Computed values

Formula, Case, Theory, Remark, Quadrupole coupling C_Q of ¹¹⁵In [MHz], Field-gradient asymmetry η
low-density a-InGaZnO4 (ρ = 4.75 g/cm³), "In atom (neighbours O at 2.09, 2.18, 2.21, 2.29 and 2.29 Å; nearest metal Ga at 2.96 Å; 1.85 Å from the defect) at an O vacancy (charge +2; the missing O was bonded to 2 In and 1 Ga; nearest metals In at 1.9 Å, In at 2.5 Å, Ga at 2.7 Å, Ga at 3.4 Å and In at 3.8 Å)", r2SCAN meta-GGA, "such values missed their lab check, which had only other elements; a learned potential made the glass", -252, 0.39
amorphous indium gallium zinc oxide with an atomic ratio of In:Ga:Zn = 3:1:2, "In atom (bonded to 5 O at 2.04 to 2.21 Å), undefected host, quenched structure no. 4", r2SCAN meta-GGA, "such values missed their lab check, which had only other elements; a learned potential made the glass", -192, 0.28